Calculated properties

r2SCAN+rVV10 gives Si2H6 on clean β-Si3N4(0001) (molecularly adsorbed at 0.67 per nm²) (remark: the surface is metastable, as it has a lower form; at best metastable, as a reacted form is lower in r2SCAN+rVV10) an E_vac(after adsorption) − E_vac(before adsorption) of -0.47 eV.